Calculated properties

* orthorhombic NbWC₂ in Pmm2, #25, +3% uniaxial strain parallel to [100]: r²SCAN average volume per atom 11.2 A^3/atom